## bare Ru(0001) surface, C atom (bonded to 3 H and C) of intact adsorbed EtCOOH, surface coverage 0.99 nm⁻²
r2SCAN ΔSCF on r2SCAN+rVV10 geometries results
remark: not checked against measurements
initial-state part of the C 1s shift (relative to C bonded to 3 H and C in gaseous EtCOOH, after adding the adsorbate-free surface's work function): 1.01 eV

## bare Cu(111) surface, C atom (bonded to 3 H and N; one of 4 alike) of intact adsorbed SiMe2(NMe2)2, surface coverage 1.14 nm⁻²
r2SCAN ΔSCF on r2SCAN+rVV10 geometries results
remark: not checked against measurements
initial-state part of the C 1s shift (relative to C bonded to 3 H and N in gaseous SiMe2(NMe2)2, after adding the adsorbate-free surface's work function): 1.88 eV

## bare Mo(110) surface, C atom (bonded to 3 H and Si; one of 4 alike) of intact adsorbed SiMe3(NHSiMe3), surface coverage 0.89 nm⁻²
r2SCAN ΔSCF on r2SCAN+rVV10 geometries results
remark: not checked against measurements
initial-state part of the C 1s shift (relative to C bonded to 3 H and Si in gaseous SiMe3(NHSiMe3), after adding the adsorbate-free surface's work function): 1.63 eV

## dehydrated a-SiO2 surface carrying free OH groups (1.4 per nm²) alongside strained, exposed Si atoms, C atom (bonded to H, O and C) of intact adsorbed benzaldehyde, surface coverage 0.69 nm⁻²
r2SCAN ΔSCF on r2SCAN+rVV10 geometries results
remark: not checked against measurements; one small patch, and a learned potential made the glass; the surface is metastable, as it has a lower form; at best metastable, as a reacted form is lower
initial-state part of the C 1s shift (relative to C bonded to H, O and C in gaseous benzaldehyde): 2.12 eV